## Pd$_2$Rh(0001) (space group P-3m1, No. 164), 20.2 Å thick
DFT-PBEsol results
specific surface energy: 1.7 J m-2

## Co3Al8 (space group C2/m), (100) surface, 8.0 Å film
DFT-r2SCAN results
remark: doubtful: it includes the strain energy of another functional's geometry
specific surface energy: 1.2 J m-2

## Ca$_3$BN$_3$(110) (space group P4/mmm, No. 123), 12.5 Å thick
DFT-PBE results
remark: doubtful: it includes the strain energy of another functional's geometry
specific surface energy: 0.7 J m-2

## Al$_2$PAs(11-20) (space group R3m, No. 160), 17.9 Å thick
DFT-PBEsol results
remark: doubtful: it includes the strain energy of another functional's geometry
specific surface energy: 0.9 J m-2

## PbGeCSi (space group R3m), (11-20) surface, 3.9 Å film
DFT-PBE results
specific surface energy: 0.7 J m-2

## rock-salt titanium(III) nitride(001), 10.4 Å thick
DFT-r2SCAN results
remark: doubtful: it includes the strain energy of another functional's geometry
specific surface energy: 1.4 J m-2

## SiS$_2$ (silicon(IV) sulfide) (space group Pa-3, No. 205), (001) surface, 5.7 Å thick
PW91 results
remark: doubtful: it includes the strain energy of another functional's geometry
specific surface energy: -0.6 J m-2

## NiAs-type PtSb(11-20), 8.5 Å thick
DFT-PBE results
specific surface energy: 0.6 J m-2